First-principles data

Crystal  Symmetry  System  Method  Remark  Result
baddeleyite-type HfO2  -  Ti–Zr complex (Ti_{Hf}–Zr_{Hf}), charge +1, spin 1/2, about C1 symmetry, nucleus: O with 3 Hf at 2.15 to 2.24 Å and 1 Ti at 2.24 Å, 2.83 Å from the atom with the most spin  HSE06  -  a_iso(¹⁷O) -3.46 MHz; ¹⁷O anisotropic hfi parameter (A∥ − a)/2 -3.37 MHz; C_Q(¹⁷O) -1.66 MHz; EFG asymmetry parameter η 0.55; local spin population from Voronoi analysis 0.017 electrons; l = 0 projected spin population in the atom's PAW sphere 0.001 electrons
HfZrO4  Pc  Y on Zr's site, polar orthorhombic phase, Hf and Zr in alternate (001) planes, charge +1, spin 1, about C1 symmetry, nucleus: O with 2 Hf at 2.11 to 2.15 Å, 1 O at 2.34 Å and 1 Y at 2.39 Å, 2.95 Å from the atom with the most spin  r2SCAN on HSE06 geometries  a lower, rearranged state exists; in a test radical the isotropic part was over 25% off the all-electron value  a_iso(¹⁷O) -39.1 MHz; ¹⁷O anisotropic hfi parameter (A∥ − a)/2 -42.9 MHz
α-quartz SiO2  P3221  B on Si's site next to S on O's site, charge 0, spin 1/2, about C1 symmetry, nucleus: O with 2 Si at 1.61 to 1.62 Å, 2.93 Å from the atom with the most spin  PBEsol on HSE06 geometries  -  a_iso(¹⁷O) -6.61 MHz; ¹⁷O anisotropic hfi parameter (A∥ − a)/2 -6.48 MHz; C_Q(¹⁷O) -4.63 MHz; local spin population from Voronoi analysis 0.040 electrons
sapphire (Al2O3)  -  Ga–N complex (Ga_{Al}–N_{O}), charge 0, spin 1/2, about C1 symmetry, nucleus: O with 4 Al at 1.86 to 1.97 Å, 2.83 Å from the atom with the most spin  DD-PBE0 on HSE06 geometries  -  a_iso(¹⁷O) -3.72 MHz; ¹⁷O anisotropic hfi parameter (A∥ − a)/2 -2.43 MHz; C_Q(¹⁷O) 2.36 MHz; local spin population from Voronoi analysis 0.012 electrons
monoclinic ZrO2  -  Ge–Hf complex (Ge_{Zr}–Hf_{Zr}), charge -1, spin 1/2, about C1 symmetry, nucleus: O with 1 Ge at 1.84 Å, 1 Zr at 2.07 Å and 1 Hf at 2.15 Å, 1.84 Å from the atom with the most spin  HSE06  this charge is never the stable one  a_iso(¹⁷O) -49.1 MHz; ¹⁷O anisotropic hfi parameter (A∥ − a)/2 -13.3 MHz; C_Q(¹⁷O) -3.87 MHz; EFG asymmetry parameter η 0.40; local spin population from Voronoi analysis 0.077 electrons; l = 0 projected spin population in the atom's PAW sphere 0.006 electrons